Simulation summary

asymmetric 40.5° grain boundary (5 -14 3)/(-5 -13 6) (Σ23) in bcc W by DFT (PBEsol) (remark: not checked against measurements) => γGB 2.62 J m-2
asymmetric 35° intergranular boundary (7 -9 2 13)/(-5 -1 6 17) in Ru (hcp) by r2SCAN meta-GGA (remark: not checked against measurements) => γGB 2.19 J m-2
[1-100] symmetric tilt grain boundary with (11-23) boundary plane in hcp Hf by DFT (PBEsol) (remark: the same calculation in r2SCAN missed its lab check; the boundary is a wide layer) => γGB 0.903 J m-2
asymmetric 44.4° grain boundary (1 -11 5)/(-1 -1 1) (Σ21) in CsCl-type RhAl by DFT (PBEsol) (remark: not checked against measurements) => γGB 1.64 J m-2